{"compound": "tetragonal Pd4Pt4Ag", "space_group": "I4/mmm, #139", "method": "r2SCAN", "product of resistivity and electron mean free path along the least favourable axis [×10⁻¹⁶ Ω m²]": 7.16}
{"compound": "Sc2AgZn3", "space_group": "Pmm2", "method": "r2SCAN", "product of resistivity and electron mean free path along the least favourable axis [×10⁻¹⁶ Ω m²]": 21.0}
{"compound": "Ta10Ge7", "space_group": "P-31m", "method": "r2SCAN", "product of resistivity and electron mean free path along the least favourable axis [×10⁻¹⁶ Ω m²]": 21.4}
{"compound": "orthorhombic TiRuPtCu", "space_group": "Pmmm, #47", "method": "r2SCAN", "product of resistivity and electron mean free path along the least favourable axis [×10⁻¹⁶ Ω m²]": 18.6, "spin polarization P of the electric current [%]": -18}
{"compound": "tetragonal MnNiPdAl", "space_group": "I-4m2, #119", "method": "r2SCAN", "product of resistivity and electron mean free path along the least favourable axis [×10⁻¹⁶ Ω m²]": 12.5, "spin polarization P of the electric current [%]": 55}
{"compound": "tetragonal Y4Mg5Zr", "space_group": "P4/mmm, #123", "method": "r2SCAN", "product of resistivity and electron mean free path along the least favourable axis [×10⁻¹⁶ Ω m²]": 25.4, "spin polarization P of the electric current [%]": 4}
{"compound": "tetragonal Ta2NbRh", "space_group": "P42/mmc, #131", "method": "r2SCAN", "product of resistivity and electron mean free path along the least favourable axis [×10⁻¹⁶ Ω m²]": 18.5}
{"compound": "tetragonal TaCuZn", "space_group": "I4mm, #107", "method": "r2SCAN", "product of resistivity and electron mean free path along the least favourable axis [×10⁻¹⁶ Ω m²]": 16.0}
{"compound": "orthorhombic Ag5SiS4", "space_group": "Pmmn, #59", "method": "r2SCAN", "product of resistivity and electron mean free path along the least favourable axis [×10⁻¹⁶ Ω m²]": 144}
{"compound": "Ta5VW2", "space_group": "I4/mmm", "method": "r2SCAN", "product of resistivity and electron mean free path along the least favourable axis [×10⁻¹⁶ Ω m²]": 10.3}
{"compound": "hexagonal ZrNiAs", "space_group": "P63/mmc, #194", "method": "r2SCAN", "product of resistivity and electron mean free path along the least favourable axis [×10⁻¹⁶ Ω m²]": 182}
{"compound": "orthorhombic BaSrGaSi", "space_group": "Amm2, #38", "method": "r2SCAN", "product of resistivity and electron mean free path along the least favourable axis [×10⁻¹⁶ Ω m²]": 237}